Simulation summary

Task: estimate the PET-OMat-S (machine-learned potential) result for AgIn2PSe2 (I-4m2).
Answer: volume per atom 28 Å³/atom

Task: estimate the GGA-PBEsol result for AlZn2SbO6 (R3).
Answer: volume per atom 10 Å³/atom

Task: estimate the r²SCAN result for Sc2Zn (I4/mmm).
Answer: volume per atom 21 Å³/atom

Q: What does HSE06+D3(BJ) give for S3SeTaW (P3m1)?
A: The volume per atom is 18 Å³/atom.

Q: What does r²SCAN give for Ti3Cu2In3 (P-62m)?
A: The volume per atom is 17 Å³/atom.

Task: estimate the r²SCAN result for SSe4Sn6Te (Cm) (external pressure of 4.5 GPa).
Answer: volume per atom 26 Å³/atom

Task: estimate the PET-OMat-S (machine-learned potential) result for CoFePt2 (Pmmm).
Answer: volume per atom 13 Å³/atom

Task: estimate the SG4 result for AlYZn (P63/mmc).
Answer: volume per atom 20 Å³/atom

Q: What does GGA-PBEsol give for AlMg6Sn (P4/mmm) (biaxial ε_∥ = +1.5%, (100) plane)?
A: The volume per atom is 22 Å³/atom.

Task: estimate the GGA-PBEsol result for InSr (R-3m) (input structure in space group R-3m).
Answer: volume per atom 35 Å³/atom

Task: estimate the r²SCAN result for HfP2Sb2Zr3 (P3m1).
Answer: volume per atom 21 Å³/atom

Task: estimate the rev-vdW-DF2 result for O12OsSb6 (R-3) (remark: doubtful: two programs disagree under rev-vdW-DF2).
Answer: volume per atom 15 Å³/atom

Q: What does MACE-MPA-0 (machine-learned potential) give for Au4Mg3Ta (P4/mmm)?
A: The volume per atom is 18 Å³/atom.

Task: estimate the r²SCAN result for Ag2SeSiTe2 (Cmc21) (biaxial ε_∥ = -1.6%, (100) plane).
Answer: volume per atom 28 Å³/atom

Q: What does PET-MAD-S 1.6 (machine-learned potential) give for Mo2Ni2W (I4mm) (under uniaxial strain of -0.8% in the [001] direction)?
A: The volume per atom is 14 Å³/atom.

Task: estimate the PET-MAD-S 1.6 (machine-learned potential) result for MoSi2Ta (R-3m).
Answer: volume per atom 16 Å³/atom

Q: What does LDA+U give for C8H4Cr2Se8P2 (Cmce)?
A: The volume per atom is 19 Å³/atom.

Task: estimate the TPSS result for antiperovskite OSnSr3 (Pm-3m) (biaxial ε_∥ = -3%, (001) plane).
Answer: volume per atom 26 Å³/atom

Q: What does r²SCAN give for CoCuMnV (Pmmm) (remark: doubtful)?
A: The volume per atom is 12 Å³/atom.

Q: What does DFT-LDA give for indium monofluoride (Fm-3m)?
A: The volume per atom is 19 Å³/atom.

Task: estimate the MACE-MPA-0 (machine-learned potential) result for Ba2LaAcO4Br2 (Amm2).
Answer: volume per atom 26 Å³/atom

Task: estimate the DFT-LDA result for Pb3Se2Sn2Te3 (C2/m).
Answer: volume per atom 29 Å³/atom

Q: What does r²SCAN+rVV10 give for ReTi2S2Se4 (P3m1)?
A: The volume per atom is 22 Å³/atom.

Q: What does HSE give for LiZnSeH (R-3m)?
A: The volume per atom is 16 Å³/atom.